First-principles data

EAM (force field) run on Co5AgNi4 (P3m1) finished: c44 = 46.86 GPa, ν (Hill average) = 0.336, polycrystalline longitudinal sound velocity = 5.061 km s⁻¹, transverse acoustic velocity v_T in polycrystalline form = 2.514 km s⁻¹, elastic Debye temperature θ_D = 369.6 K
PBE run on BAlSb2 (R3m) finished: c44 = 36.31 GPa, ν (Hill average) = 0.232, Vickers hardness (empirical model) = 6.094 GPa, polycrystalline longitudinal sound velocity = 4.886 km s⁻¹, transverse acoustic velocity v_T in polycrystalline form = 2.888 km s⁻¹, elastic Debye temperature θ_D = 329.6 K
MACE-MPA-0 (machine-learned potential) run on Ba2RuNbO6 (P4/mmm) finished: c44 = 76.68 GPa
MACE-MPA-0 (machine-learned potential) run on V3FeSi4 (R3) finished: c44 = 53.89 GPa, ν (Hill average) = 0.348, polycrystalline longitudinal sound velocity = 6.575 km s⁻¹, transverse acoustic velocity v_T in polycrystalline form = 3.171 km s⁻¹, elastic Debye temperature θ_D = 455.9 K
MACE-MPA-0 (machine-learned potential) run on Ba2PbSnO6 (P4/mmm) finished: c44 = 59.78 GPa
PET-OMat-S (machine-learned potential) run on Co3Ni2Si10 (R-3m) finished: c44 = 51.17 GPa
MACE-MPA-0 (machine-learned potential) run on RuCo2NiSi8 (P4/mmm) finished: c44 = 81.22 GPa, ν (Hill average) = 0.382, polycrystalline longitudinal sound velocity = 6.807 km s⁻¹, transverse acoustic velocity v_T in polycrystalline form = 2.976 km s⁻¹, elastic Debye temperature θ_D = 419.5 K
PET-MAD-S 1.6 (machine-learned potential) run on MgHg3Zn2S6 (P3m1) finished: c44 = 16.86 GPa, ν (Hill average) = 0.359, polycrystalline longitudinal sound velocity = 3.901 km s⁻¹, transverse acoustic velocity v_T in polycrystalline form = 1.830 km s⁻¹, elastic Debye temperature θ_D = 214.9 K